Simulation summary

* BaSrAuGa in R3m: DFT (LDA) cell volume per atom 34.7 A^3/atom
* In4AlAs4Sb in R3m, +0.75% shear, axes [1-100] and [11-20]: DFT (r2SCAN) average nearest-neighbour interatomic distance 2.608 Å, shortest In–X distance (X in the first shell) 2.642 Å, distance from In to its farthest first-shell neighbor 2.835 Å
* Mo2RuIr5Al4 in I4/mmm, -1.6% strain applied along the [100] axis: DFT-PBEsol cell volume per atom 13.6 A^3/atom
* RuNi2AgAl4 in P4/mmm: SevenNet-0 (machine-learned potential) elastic constant C44 51.59 GPa, ν_H 0.399, polycrystalline longitudinal sound velocity 5.464 km s⁻¹, shear sound speed (polycrystalline) 2.239 km s⁻¹, elastic Debye temperature θ_D 317.5 K
* KF3 in R-3m: hybrid DFT (HSE06) calculated bandgap 4.59 eV
* SrCaO2 in R-3m, -4.5% biaxial strain in (11-20), no Poisson relaxation: hybrid DFT (HSE06) calculated lowest direct band-gap energy E_dir 4.996 eV
* PbZn3Se2Te2 in Amm2: LAK cell volume per atom 30.0 A^3/atom
* Ca3Zn in Pm-3m, on the lattice of Ca3Mg: DFT-PBEsol DOS near E_F (about ±0.2 eV) 1.230 states/eV per atom
* V2Ir3Sn in P4/mmm: DFT (r2SCAN) cell volume per atom 14.8 A^3/atom
* PdAu in C2/m: HSE12s DOS near E_F (about ±0.2 eV) 0.301 states/eV per atom, average v_F 7.351 10⁵ m/s
* Cu2CdGeSe2S2 in P1: SOGGA ΔH_mix relative to Cu2CdGeSe4 (I-4) and Cu2CdGeS4 (I-4) 2.610 meV/atom
* NbPtAg4 in F-43m: r2SCAN-L DOS near E_F (about ±0.2 eV) 0.755 states/eV per atom
* SnP3 in Pmm2: DFT (r2SCAN) (remark: without LO-TO splitting) highest Γ-point phonon frequency 348 cm-1
* Mn4Zn3GaGe4 in Amm2: PET-OMat-S (machine-learned potential) (remark: without LO-TO splitting) highest Γ-point phonon frequency 279 cm-1
* NbSi4C5 in Imm2: PET-OMAD-S (machine-learned potential) (remark: without LO-TO splitting) highest Γ-point phonon frequency 827 cm-1
* CuZn2Ge in P63/mmc: SevenNet-l3i5 (machine-learned potential) formation energy per atom 0.05 eV per atom
* TiNbVW in F-43m, (001) in-plane biaxial strain of +0.75%: vdW-DF3-opt2 DOS near E_F (about ±0.2 eV) 1.669 states/eV per atom, average v_F 3.823 10⁵ m/s, E_strain 1.261 meV/atom, mean in-plane normal stress in the tension-positive convention 1.772 GPa
* AgHfPd2 in P4/mmm: hybrid DFT (HSE06) formation energy per atom -0.67 eV per atom
* CaZn3O4 in P-43m: HSE06+BSE index of refraction at 589 nm (excitons included) 2.151
* SrO2 in Cmcm: G0W0+BSE exciton binding energy (lowest direct state) 2.523 eV, index of refraction at 589 nm (excitons included) 1.656
* ZrMoN in P4/nmm: hybrid DFT (HSE06) DOS near E_F (about ±0.2 eV) 0.310 states/eV per atom
* SrScInSnO6 in R3: DFT-PBEsol calculated lowest direct band-gap energy E_dir 2.644 eV
* V2Al in Cmcm, external pressure of 6 GPa: hybrid DFT (HSE06) (remark: without LO-TO splitting) highest Γ-point phonon frequency 410 cm-1
* Au2CdSnTe4 in I-42m: DFT (LDA) DOS near E_F (about ±0.2 eV) 0.144 states/eV per atom